orthorhombic SrCuP2 (space group Fmm2, orthorhombic) by DFT (r2SCAN) -> electric field gradient (EFG) V_zz at strontium nuclei -1.53 ×10²¹ V/m², η of the EFG at Sr 0.16, magnitude of the Sr quadrupole coupling constant 11.3 MHz, highest pure quadrupole resonance frequency of strontium 1.87 MHz, electric field gradient (EFG) V_zz at copper nuclei 1.68 ×10²¹ V/m², η of the EFG at Cu 0.34
orthorhombic NaCrHfO4 (space group Imma, orthorhombic) by r2SCAN+U -> average Bader charge of Na 0.87 e, average Bader charge of Cr 1.85 e, average Bader charge of Hf 2.67 e, average Bader charge of O -1.35 e
orthorhombic K2SrInAs2 (space group Pmc21, orthorhombic) by r2SCAN+rVV10 -> enthalpy of formation -0.76 eV per atom
tetragonal CaCo2As2 (space group P4/nmm, tetragonal) by DFT (r2SCAN) -> enthalpy of formation -0.54 eV per atom
triclinic RbMnSn2Cl8 (space group P-1, triclinic) by hybrid DFT (HSE06) -> calculated minimum direct band gap 1.55 eV, calculated band gap with SOC 1.43 eV
tetragonal ThTiO4 (space group I41/amd, tetragonal) by DFT (r2SCAN) -> density-of-states mass of conduction electrons 2.0 m_e, CB effective density of states at 300 K 6.9e+19 cm⁻³, energy difference between the first and second conduction bands 0.21 eV, effective mass of a hole (m*_h) 1.2 m_e, m_h* (DOS) 5.0 m_e, effective density of states at the valence band edge at 300 K 2.8e+20 cm⁻³
AcMn3Cr4O12 (space group Im-3) by r2SCAN+U -> enthalpy of formation -2.46 eV per atom
tetragonal Be2Cm2GeO7 (space group P-421m, tetragonal) by DFT (r2SCAN) -> distance to the convex hull 0.0 meV/atom, cohesive energy per atom 6.24 eV per atom, mass density 8.32 g/cm³, M_tot 0.00 μB per formula unit, E_form (SOC) -2.984 eV per atom
monoclinic KNpBr6 (space group C2/m, monoclinic) by r2SCAN+rVV10 -> V/N 36.0 Å³/atom
CsHgPd2F8 (space group P-1) by DFT (r2SCAN) -> calculated minimum direct band gap 0.36 eV, calculated band gap with SOC 0.28 eV
tetragonal CaRh2GeSi (space group P4/nmm, tetragonal) by DFT (r2SCAN) -> optical absorption per unit volume of a small spherical particle in water between 400 and 700 nm 24 μm²/μm³, optical absorption per unit volume of a small spherical particle in water between 700 and 1350 nm 5.0 μm²/μm³
orthorhombic La5RuAg2 (space group Pbam, orthorhombic) by DFT (r2SCAN) -> worst-axis resistivity scaling figure of merit ρ_0 × λ 33.4 ×10⁻¹⁶ Ω m²
VOF2 (space group P1) by r2SCAN+U -> enthalpy of formation -2.85 eV per atom
cubic BaInBi4 (space group F-43m, cubic) by r2SCAN+rVV10 -> imaginary dielectric function ε_2 (interband only) at 0.5 eV 158, imaginary dielectric function ε_2 (interband only) at 0.75 eV 68, imaginary dielectric function ε_2 (interband only) at 1 eV 37, imaginary dielectric function ε_2 (interband only) at 1.25 eV 24, imaginary dielectric function ε_2 (interband only) at 1.5 eV 22, imaginary dielectric function ε_2 (interband only) at 2 eV 18
cubic ZrCoRuAl (space group F-43m, cubic) by DFT (r2SCAN) -> K/μ 1.53, v_l 6.25 km s⁻¹, transverse elastic wave velocity v_t 3.69 km s⁻¹, average sound velocity 4.09 km s⁻¹, Debye temp. 499 K, κ_ph,min 1.3 W m⁻¹ K⁻¹
stannite Cu2MnSnS4 by DFT (r2SCAN) -> magnitude of the Mn spin magnetic moment with spin-orbit coupling 4.15 μB
Ni5SnS (space group P4/mmm) by hybrid DFT (HSE06) -> calculated VBM–CBM gap 0.00 eV
hexagonal Hf2Se (space group P63/mmc, hexagonal) by DFT (r2SCAN) -> elastic shear modulus 73.4 GPa, E-modulus 184 GPa, Poisson's coefficient ν 0.25, mass density 11.6 g/cm³, bulk modulus of elasticity 123 GPa, universal elastic anisotropy index 0.43
trigonal Sr3ZnSb2O9 (space group P-3m1, trigonal) by DFT (r2SCAN) -> r2SCAN E_g w/o SOC 1.53 eV
tetragonal CaMg2Cu (space group P4/nmm, tetragonal) by DFT (r2SCAN) -> optical absorption per unit volume of a small spherical particle in water between 400 and 700 nm 24 μm²/μm³, optical absorption per unit volume of a small spherical particle in water between 700 and 1350 nm 2.7 μm²/μm³
Ca2InSbAs (space group P21/m) by r2SCAN+rVV10 -> incompressibility 50 GPa
KMoF6 (space group Immm) by r2SCAN+U -> magnetic polarization J 0.063 T
tetragonal NiPt5Ag2 (space group I4/mmm, tetragonal) by DFT (r2SCAN) -> bare conduction-electron plasma energy E_p 4.82 eV, minimum unscreened plasma energy over polarizations 3.54 eV, Q_LSP (−ε′/ε″) at 633 nm 0.69, solar absorptance of an opaque sample 28 %, T_vis of a 10 nm film 19 %, bandwidth of hyperbolic dispersion 0.00 eV
monoclinic RbAgHCl3 (space group C2/m, monoclinic) by hybrid DFT (HSE06) -> calculated VBM–CBM gap 4.31 eV
monoclinic Ba4PbAt4 (space group C2/m, monoclinic) by r2SCAN+rVV10 -> shortest Ba–Pb bond length 3.36 Å, shortest Ba–At bond length 3.60 Å
orthorhombic LiTl2HgCl5 (space group Cmc21, orthorhombic) by r2SCAN+rVV10 -> V/N 26.1 Å³/atom
trigonal In2HfF6 (space group P-3m1, trigonal) by r2SCAN+rVV10 -> in-plane (ab) electron effective mass 0.48 m_e, c-axis electron effective mass 0.91 m_e
rhombohedral NaCu4As2 (space group R-3m, rhombohedral) by DFT (r2SCAN) -> real part ε_1 of the complex permittivity for 633 nm light 8.9, imaginary part of the dielectric function at 633 nm 8.5
tetragonal Li2Th2As3O (space group P4/nmm, tetragonal) by DFT (r2SCAN) -> DOS(E_F) (with SOC) 0.14 per eV per atom
tetragonal ZnIn2Te4 (space group P-42m, tetragonal) by r2SCAN+rVV10 -> mean atoms-in-molecules (AIM) basin volume for Zn 17.4 Å³, mean atoms-in-molecules (AIM) basin volume for In 24.4 Å³, mean atoms-in-molecules (AIM) basin volume for Te 42.0 Å³
orthorhombic V5WCr6 (space group Cmmm, orthorhombic) by DFT (r2SCAN) -> shortest V–Cr bond length 2.54 Å, shortest W–Cr bond length 2.57 Å
tetragonal MgHfPt6 (space group P4/mmm, tetragonal) by DFT (r2SCAN) -> imaginary dielectric function ε_2 (interband only) at 3 eV 23, imaginary dielectric function ε_2 (interband only) at 5 eV 9.9